DFT results

DFT-HSE06 predicts that orthorhombic β-lithium aluminate (remark: without LO-TO splitting) has a highest phonon wavenumber at q = 0 (without LO–TO splitting) of 829 1/cm.

DFT-r2SCAN predicts that monoclinic Nb₂Sc₅O₁₂ (C2/m) (remark: without LO-TO splitting) has a highest phonon wavenumber at q = 0 (without LO–TO splitting) of 786 1/cm.

DFT (LDA) gives monoclinic RbPCl₆ (C2/m) (remark: without LO-TO splitting) a highest phonon wavenumber at q = 0 (without LO–TO splitting) of 454 1/cm.

DFT-HSE06 predicts that Cu4Si (I4/m) (remark: without LO-TO splitting) has a highest phonon wavenumber at q = 0 (without LO–TO splitting) of 260 1/cm.